Simulation summary

Crystal & Symmetry & System & lab value & Method & Remark & Surface formation energy [J/m²] \\
\hline
Al₂AsBi(112̄0) surface & P3m1, no. 156 & slab thickness = 8.5 Å & - & MACE-MPA-0 (machine-learned potential) & - & 0.3 \\
β-MoB & Cmcm & (001) surface, 10.7 Å film & - & GGA-PBEsol & - & 3.8 \\
Sc3In2N5 & C2/m & (100) surface, 4.6 Å film & - & SevenNet-l3i5 (machine-learned potential) & - & 1.8 \\
B19 TiPt & Pmma & (100) surface, 11.6 Å film & - & MEAM (force field) & - & 2.5 \\
PbGeSSe(110) surface & Pmn2₁, no. 31 & slab thickness = 7.6 Å & - & GGA-PBE & - & 0.3 \\
BAlP₂(112̄0) surface & R3m, no. 160 & slab thickness = 3.5 Å & - & PBE+D3 & doubtful: it includes the strain energy of another functional's geometry & 0.7 \\
pyrite-type SnO₂(001) surface & Pa3̄, no. 205 & slab thickness = 5.1 Å & - & SevenNet-0 (machine-learned potential) & - & 1.2 \\
HfZr₂N₃(100) surface & P2₁/m, no. 11 & slab thickness = 5.6 Å & - & GGA-PBE & - & 2.5 \\
ThCr2Si2-type BaCo₂As₂(101) surface & - & slab thickness = 11.4 Å & - & CHGNet 0.3.0 (machine-learned potential) & - & 0.6 \\
CaGeSi(112̄0) surface & R3m, no. 160 & slab thickness = 7.8 Å & - & GGA-PBE & - & 0.9 \\
In(001) surface & Cmce, no. 64 & slab thickness = 5.1 Å & In (I4/mmm): mean surface energy = 0.63 J/m² (generally measured just below the melting point) & MACE-MPA-0 (machine-learned potential) & - & 0.3 \\
InGaPAs & P3m1 & (11-20) surface, 6.1 Å film & - & GGA-PBEsol & - & 0.6 \\
Cd₂HgS₂Se(010) surface & Cm, no. 8 & slab thickness = 8.3 Å & - & GGA-PBE & doubtful: it includes the strain energy of another functional's geometry & 0.3 \\
NbMo & Pm-3m & (110) surface, 13.7 Å film & - & PET-OMat-S (machine-learned potential) & - & 2.5 \\
Cs₂PdI₆(100) surface & I4/mmm, no. 139 & slab thickness = 4.4 Å & - & GGA-PBEsol & - & 0.1 \\
TaTiSi₂(112̄0) surface & R3̄m, no. 166 & slab thickness = 5.4 Å & - & GGA-PBEsol & - & 2.1 \\
In2GaAs2Sb & Imm2 & (010) surface, 12.9 Å film & - & PET-OMat-S+D3(BJ) (machine-learned potential) & - & 0.7 \\
NiAs-type CrSb & P63/mmc & (10-10) surface, 10.3 Å film & - & PET-OMat-S (machine-learned potential) & - & 0.9 \\
Cs2S3 & Cmc21 & (100) surface, 11.7 Å film & - & PET-MAD-S 1.6 (machine-learned potential) & - & 0.2 \\
Sn₂GePb(112̄0) surface & P3m1, no. 156 & slab thickness = 6.9 Å & - & GGA-PBE & - & 0.2 \\
K₂TiF₆(101̄0) surface & P3̄m1, no. 164 & slab thickness = 14.8 Å & - & SevenNet-0 (machine-learned potential) & - & 0.2 \\
Ni2Si & Fm-3m & (110) surface, 9.4 Å film & - & GGA-PBEsol & doubtful: it includes the strain energy of another functional's geometry & 1.8 \\
scheelite-type YVO4 & I41/a & (001) surface, 11.1 Å film & - & r²SCAN & - & 0.8 \\
RbSrCO₃F(112̄0) surface & P6̄m2, no. 187 & slab thickness = 13.2 Å & - & r2SCAN+D3(BJ) & - & 0.6 \\
TiZrO4 & P-421m & (100) surface, 4.8 Å film & - & GGA-PBE & - & 0.7 \\
Sc₂GaN₃(001) surface & I4/mmm, no. 139 & slab thickness = 13.2 Å & - & PW91 & doubtful: it includes the strain energy of another functional's geometry & 0.9 \\
hcp Al(0001) surface & - & slab thickness = 11.7 Å & Al (fcc, Fm-3m): mean surface energy = 1.169 J/m² (polycrystal, ultrasonic measurement) & MS2 & doubtful: it includes the strain energy of another functional's geometry & 0.9 \\
wurtzite ZnTe & P63mc & (11-20) surface, 4.2 Å film & ZnTe (F-43m): surface energy = 0.56 J/m² ((110) face, fracture energy, fracture experiments) & DFT-LDA & - & 0.4 \\
HfTaO₄(112̄0) surface & R3̄m, no. 166 & slab thickness = 5.3 Å & - & GGA-PBE & - & 1.2 \\
MgPt2Al & P21 & (001) surface, 14.9 Å film & - & WC & doubtful: it includes the strain energy of another functional's geometry & 1.3 \\
NbAs(110) surface & I4₁md, no. 109 & slab thickness = 8.5 Å & - & GGA-PBE & doubtful: it includes the strain energy of another functional's geometry & 1.8 \\
Zn2Al3 & Immm & (001) surface, 14.1 Å film & - & PET-MAD-S 1.6 (machine-learned potential) & - & 1.1 \\